DFT results

[SCAN] IrRh3Al12 (Imm2), sheared by +5.4% between the [100] and [001] axes: electronic density of states near the Fermi level (within about 0.4 eV) = 0.213 states/eV per atom
[PET-OMat-S (machine-learned potential)] CuGa4MnSe8 (R3m): compression modulus = 62 GPa
[hybrid DFT (HSE06)] CrWB8 (Pmn21), at p = 12 GPa: theoretical band-gap energy = 0.0 eV
[DFT (PBEsol)] PtAg3Cu4 (Pmm2), +1.5% biaxial strain in the (010) plane, other dimensions held: electronic density of states near the Fermi level (within about 0.2 eV) = 0.252 states/eV per atom, elastic strain energy = 5.768 meV/atom, mean in-plane stress (negative in compression) = 4.516 GPa
[DFT (r2SCAN)] Pb3WO6 (Fm-3m): directionally averaged hole effective mass (harmonic mean) = 0.307 m_0
[DFT-LDA] Ni5Al (P4/mmm): theoretical band-gap energy = 0.0 eV
[DFT (r2SCAN)] HfGeO4 (I-4m2): formation enthalpy = -2.8 eV atom⁻¹
[evGW0@r²SCAN] B2Al4As5P (P3m1): theoretical lowest direct band-gap energy E_dir = 1.264 eV
[PET-OMat-S+D3(BJ) (machine-learned potential)] Cd6TeS5 (P31m): compression modulus = 54 GPa
[DFT-LDA] CaF2 (Fm-3m), +1.5% biaxial strain in the (110) plane: me* = 0.54 m_0
[hybrid DFT (HSE06)] B5P2Bi2Sb (R3m), (11-20) biaxial strain, ε = -3.6% (remark: doubtful: the gap is so narrow that the bands may be crossed or inverted): theoretical band-gap energy = 0.1 eV
[DFT (PBEsol)] V4CoNi3Si4 (Pmm2), at 2 GPa: electronic density of states near the Fermi level (within about 0.4 eV) = 0.655 states/eV per atom